First-principles data

At the hybrid DFT (HSE06) level, tetragonal Pb$_{2}$CoO$_{2}$Cl$_{2}$ (I4/mmm, tetragonal) shows a net magnetic moment μ of 0.43 Bohr magnetons per atom.

At the HSE06+D3 level, C3H2F6O4S2 (P21) (at 1 GPa) shows a longest S–neighbour distance in the first coordination sphere of 1.420 Å and a change in cell volume of -7.887 %.

At the DFT-PBEsol level, orthorhombic WTiPt$_{2}$ (Cmmm, orthorhombic) shows a ΔE$_{f}$ of -0.61 eV/atom.

According to hybrid DFT (HSE06), tetragonal Hf$_{5}$Os$_{4}$Co (P4/mmm, tetragonal) has a ΔE$_{f}$ of -0.69 eV/atom.

According to DFT-PBEsol, tetragonal Ca$_{4}$SbS$_{2}$Cl (I4/mmm, tetragonal) (remark: without LO-TO splitting) has a highest optical phonon frequency at Γ of 261 cm⁻¹.

According to DD-RSH-CAM, orthorhombic B$_{6}$NP$_{5}$ (Pmm2, orthorhombic) (+1.5% biaxial strain parallel to (001)) has a calculated E$_{g}$ (direct) of 1.628 eV and a median of the optical transition energies of 7.110 eV.

According to DFT-PBEsol, cubic NaAg$_{2}$AlF$_{6}$ (Fm-3m, cubic) has an electron band mass of 0.45 m0.

According to DFT (r2SCAN), rhombohedral LuAlH$_{6}$ (R-3m, rhombohedral) (6 GPa) has a calculated E$_{g}$ (direct) of 3.217 eV.